Relaxed structures from a DFT study of Sb on Mg's site in MgZn7Se8 (F-43m)

They can include metastable forms and reference structures, such as a clean host or a free molecule. Learned potentials proposed many of the starting structures, and made any amorphous part.

A periodic cell (Mg7SbSe64Zn56, charge +2, atomic moments summing to 0.7 μB), relaxed in r2SCAN:
128
Lattice="-11.4043 0 11.4043 0 11.4043 11.4043 -11.4043 11.4043 0" pbc="T T T"
Sb 0 0.001 0
Zn -2.921 2.924 0.082
Zn -8.485 8.489 0.079
Zn -2.922 0.084 2.921
Zn -5.724 2.872 2.872
Zn -0.083 2.924 2.921
Zn -8.533 5.682 2.871
Zn -2.872 5.725 2.872
Zn -11.324 8.489 2.919
Zn -5.681 8.533 2.871
Zn -8.486 11.325 2.918
Se -4.278 4.277 4.279
Se -7.125 7.124 4.279
Se -9.974 9.975 4.301
Se -12.831 12.832 4.301
Zn -8.531 2.872 5.679
Zn -2.872 2.872 5.724
Zn -5.702 5.703 5.702
Zn -8.533 8.533 5.724
Zn -2.871 8.533 5.68
Zn -14.251 8.56 5.716
Zn -11.404 11.406 5.737
Mg -5.702 11.402 5.702
Zn -8.557 14.253 5.718
Mg -11.401 17.104 5.703
Se -7.125 4.277 7.126
Se -4.278 7.124 7.126
Se -12.831 9.977 7.135
Se -9.976 12.832 7.136
Se -9.949 7.158 7.158
Se -7.16 9.948 7.16
Se -15.65 12.858 7.158
Se -12.86 15.648 7.16
Zn -8.483 0.085 8.482
Zn -11.32 2.924 8.482
Zn -5.68 2.873 8.532
Zn -8.532 5.726 8.532
Zn -2.871 5.682 8.533
Zn -5.724 8.533 8.533
Zn -0.08 8.488 8.484
Zn -2.919 11.324 8.484
Zn -14.251 5.723 8.556
Zn -17.091 8.56 8.557
Zn -11.396 8.558 8.553
Zn -14.252 11.415 8.555
Zn -8.556 11.399 8.555
Zn -11.412 14.255 8.557
Zn -5.72 14.254 8.556
Zn -8.558 17.095 8.557
Se -9.944 9.944 9.944
Se -12.861 12.862 9.947
Se -15.648 15.648 9.949
Se -9.976 4.301 9.976
Se -12.831 7.137 9.976
Se -7.157 7.157 9.95
Se -15.673 9.977 9.977
Se -4.3 9.975 9.974
Se -18.507 12.833 9.976
Se -7.136 12.831 9.976
Se -9.977 15.674 9.977
Se -12.833 18.509 9.975
Zn -8.483 2.924 11.32
Zn -2.919 8.488 11.324
Zn -11.404 5.741 11.403
Zn -14.255 8.558 11.412
Zn -8.553 8.558 11.395
Zn -17.072 11.407 11.404
Mg -11.404 11.401 11.405
Zn -5.737 11.406 11.403
Zn -14.251 14.255 11.396
Zn -8.557 14.255 11.412
Mg -17.105 17.104 11.407
Zn -11.404 17.076 11.404
Mg -5.702 17.104 11.402
Se -12.832 4.301 12.832
Se -9.976 7.136 12.831
Se -18.507 9.975 12.834
Se -7.134 9.977 12.831
Se -15.672 12.832 12.831
Se -4.3 12.833 12.832
Se -12.831 15.674 12.831
Se -9.974 18.509 12.834
Se -15.65 7.158 12.858
Se -12.864 9.944 12.864
Se -21.279 12.936 12.933
Se -9.946 12.862 12.862
Se -18.566 15.646 12.874
Se -7.16 15.648 12.86
Se -15.646 18.567 12.872
Se -12.937 21.278 12.938
Zn -11.396 14.256 14.25
Zn -8.556 5.723 14.25
Zn -11.412 8.557 14.254
Zn -5.717 8.559 14.25
Zn -14.253 11.399 14.252
Zn -8.555 11.415 14.252
Zn -17.089 14.254 14.25
Zn -14.251 17.095 14.25
Se -15.648 9.948 15.648
Se -18.565 12.873 15.647
Se -21.337 15.646 15.645
Se -9.948 15.648 15.648
Se -12.871 18.567 15.646
Se -15.645 21.338 15.645
Se -12.858 7.157 15.65
Se -9.977 9.977 15.672
Se -12.831 12.832 15.671
Se -7.157 12.857 15.651
Se -15.681 15.682 15.68
Se -18.531 18.532 15.681
Zn -8.557 8.56 17.09
Zn -11.404 11.407 17.07
Zn -14.251 14.254 17.088
Zn -17.107 17.11 17.106
Mg -11.405 17.105 17.105
Mg -17.106 22.802 17.107
Se -12.833 9.975 18.506
Se -9.976 12.833 18.507
Se -18.532 15.682 18.531
Se -15.681 18.533 18.531
Se -15.646 12.874 18.565
Se -12.875 15.646 18.566
Se -21.34 18.567 18.566
Se -18.567 21.339 18.567
Se -12.932 12.935 21.279
Se -15.646 15.647 21.336
Se -18.566 18.567 21.34
Se -21.276 21.278 21.275

A periodic cell (Mg3SbSe32Zn28, charge -1), relaxed in r2SCAN with forces of up to 0.21 eV/Å left:
64
Lattice="0 11.4043 0 -11.4043 0 0 0 0 11.4043" pbc="T T T"
Mg -5.767 5.717 0.009
Zn -8.483 8.512 0.037
Zn -8.606 2.763 0.074
Zn -2.953 3.037 0.077
Se -4.304 1.461 1.414
Se -9.971 7.12 1.41
Se -7.125 9.995 1.436
Se -9.931 1.405 1.529
Se -7.186 4.228 1.451
Se -1.403 4.302 1.463
Se -4.268 7.105 1.475
Se -1.552 9.886 1.478
Zn -2.869 0.047 2.845
Zn -11.334 2.811 2.842
Zn -8.562 5.674 2.847
Zn -5.714 8.542 2.822
Zn -11.354 8.591 2.822
Zn -8.523 0.067 2.892
Zn -5.731 2.869 2.867
Zn -2.857 5.674 2.876
Se -9.928 4.231 4.248
Se -7.124 7.111 4.245
Se -1.462 7.199 4.165
Se -4.263 9.95 4.188
Se -1.435 1.444 4.268
Se -7.138 1.487 4.29
Se -4.282 4.261 4.283
Se -9.954 9.986 4.27
Mg -0.014 5.727 5.595
Zn -2.887 8.538 5.622
Mg -5.659 0.027 5.694
Zn -8.57 2.838 5.737
Zn -5.724 5.674 5.687
Zn -8.552 8.527 5.671
Zn -0.017 11.4 5.67
Zn -2.923 2.794 5.758
Se -1.479 4.325 7.05
Se -1.389 9.873 7.014
Se -7.105 4.238 7.128
Se -9.899 7.06 7.078
Se -4.289 7.13 7.073
Se -7.15 9.938 7.086
Se -4.202 1.348 7.193
Se -10.021 1.42 7.151
Zn -11.388 8.432 8.44
Zn -5.646 2.762 8.504
Zn -0.013 2.975 8.514
Zn -8.529 5.656 8.543
Zn -2.878 5.69 8.519
Zn -5.738 8.528 8.49
Zn -8.514 11.394 8.514
Zn -2.416 10.946 8.962
Se -1.861 1.952 9.659
Se -9.752 9.688 9.746
Se -4.352 4.334 9.913
Se -7.158 7.143 9.91
Se -1.44 7.109 9.948
Se -7.146 1.425 9.968
Se -9.951 4.271 9.992
Se -4.37 9.907 9.988
Sb -0.466 11.201 10.716
Zn -5.728 0.013 11.386
Zn -0.017 5.691 11.375
Zn -2.922 8.495 11.384

A periodic cell (Mg7SbSe64Zn56, charge -1), relaxed in r2SCAN:
128
Lattice="-11.4043 0 11.4043 0 11.4043 11.4043 -11.4043 11.4043 0" pbc="T T T"
Mg -5.724 5.734 0.011
Zn -5.704 2.866 2.845
Zn -8.554 5.723 2.84
Zn -2.895 0.048 2.903
Zn -11.378 8.561 2.87
Se -4.278 4.284 4.272
Se -7.131 7.14 4.268
Se -9.963 10.003 4.261
Se -12.82 12.852 4.273
Mg -5.702 0.019 5.695
Zn -8.552 2.867 5.694
Zn -2.847 2.858 5.694
Mg -11.389 5.729 5.677
Zn -5.711 5.706 5.692
Mg -0.012 5.672 5.67
Zn -14.25 8.563 5.699
Zn -8.56 8.577 5.691
Zn -11.395 11.418 5.688
Se -7.129 4.284 7.125
Se -4.283 7.122 7.12
Se -12.82 9.988 7.124
Se -7.168 9.953 7.147
Se -9.966 12.836 7.124
Se -9.938 7.173 7.155
Se -15.645 12.873 7.157
Se -12.867 15.647 7.161
Zn -8.497 0.051 8.508
Zn -11.345 3.007 8.528
Zn -5.744 8.534 8.531
Zn -17.091 8.571 8.539
Zn -14.244 11.419 8.546
Zn -11.388 14.266 8.542
Zn -5.705 2.856 8.553
Zn -14.254 5.705 8.554
Zn -8.55 5.719 8.554
Zn -2.848 5.707 8.554
Zn -11.401 8.559 8.553
Zn -8.544 11.411 8.558
Zn -2.373 10.888 9.03
Se -9.941 9.948 9.948
Se -12.85 12.873 9.941
Se -15.642 15.645 9.938
Se -9.925 4.315 10.011
Se -12.823 7.135 9.981
Se -7.173 7.157 9.952
Se -4.378 9.895 10.03
Se -15.669 9.99 9.973
Se -7.12 12.843 9.972
Se -18.53 12.852 9.986
Se -9.966 15.688 9.971
Se -12.834 18.538 9.969
Sb -0.513 11.102 10.891
Zn -11.395 5.717 11.412
Mg -5.731 5.668 11.388
Zn -19.917 8.565 11.411
Zn -14.252 8.56 11.402
Zn -8.553 8.56 11.414
Zn -17.105 11.415 11.397
Mg -11.401 11.407 11.403
Zn -5.722 11.425 11.417
Zn -14.25 14.259 11.405
Zn -8.548 14.26 11.393
Zn -11.402 17.12 11.383
Zn -14.366 19.866 11.43
Zn -14.28 3.01 11.463
Zn -19.979 14.233 11.485
Se -9.96 7.131 12.847
Se -18.534 10.006 12.834
Se -7.126 9.978 12.845
Se -15.673 12.835 12.83
Se -4.27 12.861 12.822
Se -12.818 15.686 12.822
Se -9.976 18.553 12.813
Se -12.796 4.317 12.884
Se -15.65 7.176 12.866
Se -12.856 9.948 12.862
Se -21.347 12.854 12.862
Se -9.94 12.866 12.859
Se -18.548 15.644 12.883
Se -7.17 15.658 12.862
Se -15.708 18.467 12.906
Se -13.071 21.191 13.02
Zn -17.114 8.579 14.244
Zn -19.961 11.5 14.241
Zn -22.725 14.234 14.231
Zn -14.254 5.722 14.257
Zn -11.391 8.562 14.253
Zn -14.245 11.411 14.259
Zn -8.549 11.408 14.254
Zn -17.098 14.26 14.278
Zn -11.404 14.258 14.252
Zn -19.94 17.094 14.271
Zn -14.245 17.078 14.284
Zn -17.11 19.942 14.264
Se -12.855 7.16 15.634
Se -15.658 9.955 15.637
Se -7.161 12.878 15.641
Se -9.938 15.659 15.631
Se -12.861 18.57 15.646
Se -9.96 9.981 15.679
Se -12.83 12.845 15.682
Se -18.524 12.857 15.679
Se -21.327 15.645 15.662
Se -15.658 15.654 15.709
Se -18.52 18.519 15.692
Se -15.673 21.349 15.666
Zn -14.277 8.535 17.064
Zn -11.389 11.427 17.084
Zn -19.923 14.262 17.104
Zn -17.09 17.092 17.114
Zn -19.947 19.947 17.102
Mg -17.05 11.442 17.16
Zn -14.312 14.19 17.194
Se -12.775 9.896 18.428
Se -9.982 12.863 18.535
Se -18.489 15.652 18.544
Se -12.868 15.712 18.504
Se -21.303 18.471 18.502
Se -15.671 18.544 18.528
Se -18.542 21.354 18.534
Se -15.551 12.737 18.658
Zn -22.779 19.871 19.846
Zn -17.011 14.188 19.901
Zn -19.906 17.084 19.946
Se -13.098 13.285 21.116
Se -21.188 21.197 21.14
Se -15.708 15.714 21.344
Se -18.548 18.575 21.334

A periodic cell (Mg3SbSe32Zn28, charge -1), relaxed in r2SCAN with forces of up to 0.14 eV/Å left:
64
Lattice="0 11.4043 0 -11.4043 0 0 0 0 11.4043" pbc="T T T"
Mg -5.675 5.73 0.007
Zn -0.007 5.732 0.007
Zn -5.672 11.4 0.007
Zn -2.945 2.888 0.059
Zn -8.516 8.463 0.057
Zn -2.817 8.589 0.09
Se -7.136 4.269 1.424
Se -1.441 4.282 1.44
Se -7.124 9.967 1.439
Se -1.418 9.987 1.42
Se -4.29 1.414 1.47
Se -9.991 7.117 1.467
Se -4.242 7.166 1.481
Se -9.749 1.658 1.742
Zn -5.727 2.873 2.844
Zn -8.533 5.678 2.841
Zn -0.089 8.588 2.818
Zn -2.817 11.315 2.818
Zn -0.058 2.888 2.943
Zn -2.877 5.703 2.877
Zn -5.707 8.53 2.877
Zn -8.516 11.351 2.942
Se -1.481 7.165 4.242
Se -4.242 9.925 4.241
Se -1.468 1.414 4.289
Se -7.125 1.471 4.268
Se -9.937 4.282 4.266
Se -4.289 4.276 4.29
Se -7.131 7.116 4.29
Se -9.99 9.94 4.288
Zn -8.56 2.849 5.683
Zn -2.842 2.873 5.728
Zn -5.722 5.684 5.722
Mg -0.008 5.729 5.675
Zn -2.877 8.53 5.706
Zn -8.533 8.564 5.726
Mg -5.675 11.4 5.673
Zn -0.008 11.399 5.672
Se -9.981 1.422 7.063
Se -4.27 1.471 7.123
Se -7.144 4.264 7.143
Se -1.423 4.267 7.138
Se -9.937 7.139 7.121
Se -4.289 7.115 7.131
Se -7.134 9.981 7.134
Se -1.44 9.966 7.124
Zn -2.841 5.677 8.533
Zn -0.057 8.462 8.516
Zn -5.727 8.563 8.533
Zn -2.945 11.349 8.516
Zn -8.577 0.054 8.576
Zn -11.345 2.823 8.583
Zn -5.684 2.848 8.56
Zn -8.559 5.727 8.558
Se -1.749 1.66 9.746
Se -9.745 9.66 9.745
Se -4.268 4.282 9.937
Se -7.123 7.138 9.937
Se -7.066 1.423 9.982
Se -9.98 4.343 9.982
Se -1.467 7.117 9.991
Se -4.289 9.938 9.991
Sb -10.848 0.56 10.842
Zn -8.58 2.827 11.349

A periodic cell (Mg7SbSe64Zn56, atomic moments summing to 0.5 μB), relaxed in r2SCAN:
128
Lattice="-11.4043 0 11.4043 0 11.4043 11.4043 -11.4043 11.4043 0" pbc="T T T"
Mg -5.711 5.697 0.02
Zn -8.499 8.454 0.048
Zn -2.962 2.916 0.06
Zn -0.065 2.899 2.939
Zn -2.861 5.704 2.862
Zn -5.7 8.542 2.861
Zn -8.518 11.35 2.928
Se -4.282 4.267 4.283
Se -7.13 7.115 4.284
Se -9.987 9.954 4.29
Se -12.852 12.818 4.292
Mg -5.661 0.003 5.66
Mg -11.399 5.74 5.659
Zn -5.709 5.69 5.713
Mg -0.019 5.687 5.699
Zn -8.558 8.54 5.715
Zn -2.857 8.544 5.706
Zn -11.402 11.405 5.706
Mg -5.716 11.379 5.696
Zn -14.268 14.249 5.716
Zn -8.556 14.254 5.702
Se -7.139 4.259 7.14
Se -4.282 7.118 7.134
Se -12.834 9.971 7.129
Se -9.977 12.828 7.129
Se -9.95 7.149 7.171
Se -7.167 9.935 7.168
Se -15.656 12.855 7.172
Se -12.87 15.639 7.166
Zn -0.045 8.458 8.495
Zn -2.942 11.361 8.501
Zn -5.713 14.254 8.542
Zn -8.556 17.099 8.543
Zn -8.563 5.693 8.564
Zn -11.41 8.549 8.556
Zn -5.712 8.542 8.562
Zn -14.258 11.399 8.557
Zn -8.556 11.402 8.555
Zn -17.116 14.241 8.565
Zn -11.407 14.252 8.554
Zn -14.264 17.095 8.56
Se -7.171 7.151 9.95
Se -9.949 9.939 9.947
Se -12.864 12.856 9.948
Se -15.654 15.633 9.947
Se -9.994 4.265 9.989
Se -12.839 7.12 9.98
Se -15.686 9.967 9.981
Se -4.289 9.962 9.982
Se -18.547 12.81 9.991
Se -7.132 12.83 9.974
Se -9.975 15.673 9.972
Se -12.845 18.515 9.982
Sb -10.937 0.474 10.903
Zn -11.412 5.705 11.406
Mg -5.664 5.735 11.396
Zn -14.258 8.549 11.405
Zn -8.558 8.549 11.407
Zn -17.103 11.396 11.407
Mg -11.406 11.398 11.406
Zn -5.708 11.407 11.398
Zn -14.258 14.25 11.406
Zn -19.92 14.297 11.422
Zn -8.556 14.254 11.403
Zn -11.401 17.1 11.397
Zn -14.196 20.017 11.442
Se -12.844 4.275 12.838
Se -9.986 7.121 12.834
Se -18.537 9.963 12.836
Se -7.132 9.974 12.829
Se -15.685 12.821 12.834
Se -4.299 12.822 12.849
Se -12.833 15.675 12.83
Se -9.984 18.511 12.846
Se -12.764 21.455 12.758
Se -15.65 7.156 12.868
Se -12.867 9.938 12.865
Se -9.948 12.859 12.862
Se -7.167 15.638 12.87
Se -18.521 15.692 12.863
Se -15.62 18.594 12.851
Se -21.216 13.016 13.091
Zn -5.689 8.556 14.247
Zn -14.255 17.122 14.247
Zn -11.45 20.016 14.19
Zn -14.201 22.766 14.193
Zn -8.547 5.708 14.253
Zn -11.409 8.549 14.258
Zn -14.258 11.399 14.256
Zn -8.558 11.4 14.255
Zn -5.718 14.248 14.27
Zn -17.104 14.262 14.252
Zn -11.409 14.251 14.254
Zn -8.559 17.091 14.266
Se -15.647 9.934 15.649
Se -12.86 18.593 15.614
Se -15.621 21.352 15.614
Se -12.869 7.157 15.652
Se -9.984 9.97 15.68
Se -12.836 12.822 15.681
Se -18.542 12.868 15.664
Se -7.174 12.855 15.656
Se -9.949 15.632 15.654
Se -21.341 15.672 15.666
Se -15.679 15.686 15.67
Se -18.525 18.534 15.669
Zn -8.544 8.552 17.093
Zn -11.409 11.4 17.1
Zn -8.566 14.24 17.116
Zn -14.26 14.264 17.094
Zn -17.108 17.108 17.098
Zn -14.256 19.96 17.088
Se -12.835 9.971 18.539
Se -9.993 12.811 18.544
Se -15.683 12.868 18.519
Se -18.535 15.677 18.522
Se -12.87 15.694 18.511
Se -21.341 18.529 18.518
Se -15.68 18.533 18.518
Se -18.516 21.342 18.51
Zn -11.429 14.298 19.913
Zn -14.261 17.112 19.943
Zn -17.103 19.955 19.944
Zn -19.914 22.779 19.912
Se -13.122 13.039 21.199
Se -21.183 21.09 21.185
Se -15.688 15.683 21.332
Se -18.531 18.528 21.333

A periodic cell (Mg3SbSe32Zn28, charge +1), relaxed in r2SCAN:
64
Lattice="0 11.4043 0 -11.4043 0 0 0 0 11.4043" pbc="T T T"
Zn -5.708 0.015 0.018
Zn -8.513 2.889 0
Zn -2.926 2.937 0.033
Zn -11.387 5.695 0.02
Zn -8.459 8.472 0.035
Se -4.287 1.451 1.422
Se -7.122 4.283 1.444
Se -1.424 4.285 1.434
Se -9.947 7.112 1.424
Se -4.22 7.184 1.448
Se -7.116 9.979 1.434
Se -1.471 9.929 1.466
Se -9.8 1.601 1.659
Zn -5.712 2.879 2.847
Zn -2.873 0.067 2.872
Zn -0.036 2.916 2.927
Zn -8.526 5.683 2.855
Zn -2.848 5.724 2.862
Zn -11.331 8.53 2.87
Zn -5.682 8.55 2.864
Zn -8.483 11.369 2.928
Se -1.442 7.193 4.219
Se -4.211 9.957 4.22
Se -1.422 1.436 4.291
Se -7.124 1.482 4.263
Se -9.924 4.272 4.267
Se -4.269 4.296 4.266
Se -7.111 7.135 4.269
Se -9.966 9.984 4.291
Zn -11.388 0.016 5.717
Zn -8.541 2.856 5.698
Zn -2.884 2.861 5.704
Zn -5.685 5.718 5.705
Mg -0.004 5.716 5.681
Zn -8.545 8.522 5.705
Zn -2.827 8.574 5.693
Mg -5.687 11.398 5.679
Se -9.969 1.433 7.137
Se -4.282 1.471 7.141
Se -7.121 4.284 7.111
Se -1.458 4.25 7.128
Se -9.935 7.125 7.143
Se -4.254 7.151 7.101
Se -7.154 9.948 7.127
Se -1.416 9.988 7.129
Zn -8.526 0.006 8.524
Zn -11.401 2.874 8.524
Zn -5.738 2.857 8.543
Zn -8.552 5.662 8.543
Zn -2.852 5.698 8.512
Zn -0.045 8.475 8.494
Zn -5.709 8.551 8.51
Zn -2.932 11.36 8.49
Se -1.649 1.584 9.823
Se -9.819 9.758 9.83
Se -4.264 4.269 9.907
Se -7.137 7.136 9.904
Se -7.144 1.421 9.986
Se -9.985 4.256 9.988
Se -1.424 7.096 9.967
Se -4.309 9.98 9.964
Sb -11.316 0.089 11.335
Zn -2.881 8.525 11.324
Mg -5.672 5.732 11.384

A periodic cell (Mg3SbSe32Zn28, charge +3), relaxed in HSE06:
64
Lattice="0 11.4043 0 -11.4043 0 0 0 0 11.4043" pbc="T T T"
Sb -0.005 11.395 0.005
Zn -2.931 2.931 0.113
Zn -8.471 8.47 0.11
Se -4.296 1.423 1.423
Se -9.943 1.459 1.443
Se -7.168 4.233 1.449
Se -1.423 4.301 1.422
Se -9.977 7.105 1.422
Se -7.1 9.977 1.421
Se -4.236 7.165 1.461
Se -1.465 9.936 1.465
Zn -2.941 0.109 2.94
Zn -5.707 2.864 2.86
Zn -0.113 2.929 2.929
Zn -8.537 5.694 2.859
Zn -2.866 5.7 2.865
Zn -11.293 8.462 2.937
Zn -5.702 8.534 2.865
Zn -8.471 11.29 2.928
Se -7.17 1.46 4.224
Se -9.942 4.23 4.223
Se -1.462 7.165 4.236
Se -4.238 9.938 4.237
Se -1.424 1.423 4.295
Se -4.276 4.274 4.274
Se -7.128 7.125 4.274
Se -9.977 9.977 4.294
Mg -5.701 0.01 5.7
Zn -8.534 2.867 5.691
Zn -2.86 2.865 5.706
Mg -11.391 5.701 5.699
Zn -5.701 5.7 5.7
Zn -8.536 8.541 5.705
Zn -2.867 8.534 5.702
Zn -11.401 11.402 5.7
Se -9.971 1.429 7.094
Se -7.123 4.278 7.122
Se -4.276 7.125 7.127
Se -1.423 9.978 7.099
Se -4.225 1.46 7.168
Se -1.45 4.232 7.169
Se -9.941 7.175 7.168
Se -7.169 9.95 7.169
Zn -8.473 0.115 8.472
Zn -11.284 2.928 8.472
Zn -5.692 2.867 8.533
Zn -8.534 5.709 8.532
Zn -2.861 5.695 8.537
Zn -5.706 8.54 8.536
Zn -0.111 8.469 8.469
Zn -2.93 11.29 8.47
Se -1.445 1.461 9.94
Se -4.225 4.231 9.94
Se -7.17 7.176 9.939
Se -9.942 9.957 9.941
Se -7.095 1.429 9.97
Se -9.97 4.306 9.97
Se -1.423 7.106 9.977
Se -4.294 9.977 9.977
Zn -8.471 2.929 11.284
Zn -2.935 8.465 11.294
Zn -11.401 5.699 11.4
Mg -5.699 5.703 11.389
Zn -5.701 11.403 11.4

A periodic cell (Mg3SbSe32Zn28, charge +2, net moment 1 μB), relaxed in HSE06 with forces of up to 0.18 eV/Å left:
64
Lattice="0 11.4043 0 -11.4043 0 0 0 0 11.4043" pbc="T T T"
Zn -2.914 2.913 0.067
Zn -8.488 8.487 0.067
Se -4.286 1.424 1.422
Se -1.422 4.288 1.421
Se -9.977 7.115 1.421
Se -7.114 9.979 1.421
Se -9.892 1.51 1.51
Se -7.155 4.247 1.453
Se -4.245 7.156 1.46
Se -1.506 9.895 1.507
Zn -2.916 0.07 2.916
Zn -5.701 2.862 2.857
Zn -0.069 2.912 2.913
Zn -8.54 5.7 2.857
Zn -2.861 5.696 2.86
Zn -11.331 8.485 2.915
Zn -5.705 8.539 2.86
Zn -8.489 11.333 2.913
Se -7.155 1.464 4.24
Se -9.937 4.245 4.24
Se -1.461 7.156 4.244
Se -4.245 9.939 4.244
Se -1.423 1.424 4.286
Se -4.275 4.276 4.274
Se -7.125 7.126 4.274
Se -9.977 9.979 4.286
Mg -5.699 0.006 5.697
Zn -8.54 2.86 5.7
Zn -2.858 2.862 5.701
Mg -11.394 5.703 5.697
Zn -5.701 5.7 5.7
Zn -8.539 8.543 5.7
Zn -2.861 8.54 5.704
Zn -11.403 11.402 5.703
Se -9.975 1.426 7.112
Se -7.123 4.278 7.122
Se -4.275 7.126 7.124
Se -1.422 9.979 7.113
Se -4.241 1.464 7.154
Se -1.454 4.247 7.154
Se -9.937 7.16 7.154
Se -7.154 9.946 7.153
Zn -8.492 0.066 8.491
Zn -11.333 2.909 8.492
Zn -5.701 2.86 8.539
Zn -8.54 5.7 8.539
Zn -2.858 5.7 8.539
Zn -5.7 8.543 8.539
Zn -0.068 8.486 8.487
Zn -2.914 11.333 8.488
Se -1.511 1.511 9.89
Se -4.241 4.246 9.936
Se -7.155 7.16 9.936
Se -9.89 9.889 9.889
Se -7.113 1.426 9.974
Se -9.975 4.289 9.974
Se -1.422 7.115 9.976
Se -4.286 9.979 9.976
Zn -8.492 2.909 11.333
Zn -2.915 8.486 11.331
Zn -11.403 5.699 11.402
Mg -5.698 5.703 11.394
Sb -11.402 11.403 11.4
Zn -5.703 11.402 11.402

A periodic cell (Mg3SbSe32Zn28, charge +1), relaxed in HSE06 with forces of up to 0.17 eV/Å left:
64
Lattice="0 11.4043 0 -11.4043 0 0 0 0 11.4043" pbc="T T T"
Zn -2.937 2.906 0.037
Mg -5.695 5.712 -0.001
Zn -8.501 8.469 0.039
Se -4.302 1.42 1.419
Se -1.436 4.269 1.423
Se -9.986 7.101 1.421
Se -7.136 9.969 1.423
Se -7.143 4.262 1.458
Se -4.239 7.166 1.45
Se -1.479 9.925 1.462
Se -9.84 1.562 1.632
Zn -2.861 5.699 2.848
Zn -5.707 8.543 2.848
Zn -2.886 0.047 2.871
Zn -5.708 2.857 2.859
Zn -0.046 2.911 2.927
Zn -8.548 5.695 2.86
Zn -11.357 8.518 2.873
Zn -8.492 11.358 2.929
Se -1.464 7.166 4.224
Se -4.24 9.942 4.224
Se -1.434 1.421 4.286
Se -7.144 1.469 4.269
Se -9.937 4.26 4.269
Se -4.279 4.281 4.268
Se -7.125 7.126 4.268
Se -9.983 9.971 4.288
Zn -8.563 2.842 5.722
Zn -2.872 2.855 5.698
Zn -5.716 5.69 5.697
Mg -0.013 5.711 5.68
Zn -8.551 8.533 5.7
Zn -2.868 8.539 5.689
Mg -5.695 11.392 5.681
Zn -0.012 11.393 5.708
Se -9.995 1.41 7.138
Se -4.282 1.465 7.132
Se -7.137 4.269 7.126
Se -1.468 4.26 7.129
Se -9.941 7.125 7.133
Se -4.284 7.122 7.111
Se -7.147 9.937 7.13
Se -1.44 9.966 7.118
Zn -0.006 2.879 8.511
Zn -2.878 5.686 8.531
Zn -5.718 8.529 8.532
Zn -0.056 8.465 8.481
Zn -8.528 11.399 8.512
Zn -2.94 11.353 8.48
Zn -5.732 2.839 8.552
Zn -8.566 5.675 8.553
Se -1.639 1.554 9.832
Se -9.855 9.768 9.837
Se -4.283 4.257 9.928
Se -7.149 7.125 9.929
Se -7.154 1.41 9.981
Se -9.994 4.252 9.981
Se -1.439 7.1 9.966
Se -4.303 9.968 9.966
Sb -11.346 0.065 11.334
Zn -2.89 8.515 11.34
Zn -8.521 2.884 11.4
Zn -0.014 5.682 11.398
Zn -5.722 11.391 11.398

A periodic cell (Mg3SbSe32Zn28, net moment 1 μB), relaxed in HSE06:
64
Lattice="0 11.4043 0 -11.4043 0 0 0 0 11.4043" pbc="T T T"
Zn -8.528 2.876 0.026
Mg -5.676 5.728 0.008
Zn -0.023 5.681 0.007
Zn -2.803 8.601 0.048
Zn -5.723 11.381 0.007
Zn -2.962 2.878 0.064
Zn -8.526 8.442 0.064
Se -1.358 10.047 1.342
Se -1.455 4.255 1.44
Se -7.149 9.949 1.44
Se -4.314 1.394 1.451
Se -7.126 4.278 1.465
Se -10.01 7.09 1.452
Se -4.225 7.179 1.458
Se -9.812 1.593 1.7
Zn -0.063 8.6 2.787
Zn -2.804 11.341 2.787
Zn -5.724 2.838 2.868
Zn -0.079 2.878 2.948
Zn -8.566 5.68 2.868
Zn -2.877 5.699 2.862
Zn -5.705 8.527 2.862
Zn -8.526 11.325 2.948
Se -1.473 7.179 4.21
Se -4.225 9.931 4.21
Se -1.468 1.393 4.298
Se -7.159 1.45 4.281
Se -9.954 4.245 4.281
Se -4.293 4.268 4.278
Se -7.136 7.111 4.278
Se -10.011 9.937 4.298
Zn -8.581 2.823 5.728
Zn -2.883 2.838 5.709
Zn -5.726 5.678 5.71
Mg -0.024 5.728 5.662
Zn -8.566 8.522 5.709
Zn -2.877 8.527 5.689
Mg -5.677 11.381 5.662
Zn -0.023 11.381 5.707
Se -10.009 1.395 7.141
Se -4.295 1.45 7.144
Se -7.151 4.253 7.136
Se -1.48 4.277 7.111
Se -9.955 7.109 7.144
Se -4.294 7.11 7.12
Se -7.127 9.924 7.111
Se -1.456 9.949 7.132
Zn -0.041 2.875 8.513
Zn -2.884 5.679 8.55
Zn -0.08 8.442 8.511
Zn -5.725 8.521 8.55
Zn -2.962 11.325 8.511
Zn -8.529 11.363 8.513
Zn -5.743 2.823 8.565
Zn -8.581 5.661 8.565
Se -1.713 1.59 9.798
Se -9.814 9.691 9.798
Se -4.296 4.244 9.939
Se -7.16 7.108 9.939
Se -7.157 1.396 9.993
Se -10.008 4.247 9.993
Se -1.468 7.09 9.994
Se -4.314 9.936 9.994
Sb -10.921 0.483 10.908
